First-principles data

With rVV10, we obtain for Mg2ZnI6 [C2/m] (remark: without LO-TO splitting) a top zone-centre optical mode of 236 cm^-1.

With PBEsol, we obtain for Ba3Hf2O7 [I4/mmm] (+0.75% biaxial strain in the (100) plane) (remark: without LO-TO splitting) a top zone-centre optical mode of 655 cm^-1.

With r²SCAN, we obtain for tetragonal Cd1 Pb6 Se7 [I4/mmm] (remark: without LO-TO splitting) a top zone-centre optical mode of 181 cm^-1.

With rVV10, we obtain for trigonal F2 Li1 Mn3 S4 [P-3m1] (+2% uniaxial strain along [11-20]) (remark: without LO-TO splitting) a top zone-centre optical mode of 344 cm^-1.

With PBEsol, we obtain for triclinic F6 K3 Zn1 [P-1] (remark: without LO-TO splitting) a top zone-centre optical mode of 440 cm^-1.

Calculations on rhombohedral As1 Cu1 Ge1 Te1 [R3m] with HSE06 (remark: without LO-TO splitting) yield a top zone-centre optical mode of 251 cm^-1.

Calculations on Nb2Cr3Mo [R-3m] with HSE06 (remark: without LO-TO splitting) yield a top zone-centre optical mode of 398 cm^-1.

With PBEsol, we obtain for rhombohedral ordered Mg0.8Zn0.2Se0.4Te0.6 [R3m] (remark: without LO-TO splitting) a top zone-centre optical mode of 315 cm^-1.